DFT results

formula & system & functional & remark & harmonic vibrational wavenumber ν̃ [cm⁻¹] \\
\hline
fluorinated hexagonal La2O3(0001), with 15.0 F per nm² & band of the La-F stretch of F bonded to three La (one mode per cell), 1.2 nm² supercell & PBEsol & such values missed their lab check in r2SCAN+rVV10; one of several forms of this termination; less sure, as it couples to atoms that were held & 354 \\